Calculated properties

SCAN gives the iridium lead germanide Ir₂PbGe (space group Pmc2₁, #26) (remark: doubtful: it includes the strain energy of another functional's geometry) an alloy formation enthalpy from the Pnma parent compounds IrGe and IrPb of 156.7 meV atom⁻¹.